{"formula": "Mn substituting for Mo at the (211) twin boundary in C11b MoSi2", "case": "one solute atom per 0.85 nm²", "xc": "PBEsol", "remark": "not checked against measurements", "E_seg,min (from a substitutional site in bulk MoSi2, negative if bound) [eV]": -0.41}